Calculated properties

the conversion of adsorbed Ru(acac)2(CO)2 into adsorbed Ru(acac)2(CO) plus adsorbed CO on Ru(10-15) covered beforehand with 5.9 Si per nm² (1.69 nm² cell, acac: acetylacetonate) was studied in harmonic transition-state theory on r2SCAN+rVV10//rev-vdW-DF2 (remark: the same calculation in rev-vdW-DF2 missed its lab check on clean surfaces' barriers; may be too fast, as any rise to the separated fragments isn't counted), where its log10(k1/s⁻¹), forward step, T = 200 °C equals 12.5, its log10(k1/s⁻¹), forward step, T = 300 °C equals 12.5, its log10(k1/s⁻¹), forward step, T = 400 °C equals 12.5 and its log10 of the reaction probability per incident gas molecule at 300 °C equals 0.0.
Within DD-r2SCAN, a Ta atom occupying a Hf lattice site adjacent to H at an interstitial site in ordered Hf0.5Zr0.5O2 (Pc) (overall spin moment 1 μB when the defect charge is -1, 0 μB when it is -2, metastable arrangement when it is -2) is found to have a (-/2-) defect level above the top of the valence band of 5.63 eV and a (-/2-) defect level below the bottom of the conduction band of 0.70 eV.
Within harmonic transition-state theory on rev-vdW-DF2, N2H4* → 2 NH2* on Cl-precovered Mo(110) (5.3 Cl/nm²) (1.12 nm² surface supercell) (remark: this method missed its lab check on clean surfaces' barriers; the layer rearranges into a higher form than its reference, and a lower one may exist; any barrier to entering the layer is left out) is found to have a log10 of the reactive sticking coefficient at 300 °C, neglecting site blocking by the layer of 0.0.
Ni on Si's site at the C core of the 90° Shockley partial in SiC (F-43m) (Burgers vector 1/6⟨112⟩, line along ⟨110⟩, glide plane (111), core structure: glide set, with the double-period reconstruction, one defect per 12.3 Å of line) was studied in HSE06 on r2SCAN geometries (remark: not checked against measurements), where its most stable charge state at the dislocation core with the Fermi level at mid-gap equals 0.00 e, its most stable charge state in the bulk with the Fermi level at mid-gap equals -1 e, its charge transition level ε(0/-1) at the dislocation core, relative to the bulk VBM equals 1.17 eV, its charge transition level ε(+2/+1) in the bulk, relative to the VBM equals 0.06 eV, its charge transition level ε(+1/0) in the bulk, relative to the VBM equals 0.50 eV and its charge transition level ε(0/-1) in the bulk, relative to the VBM equals 0.92 eV.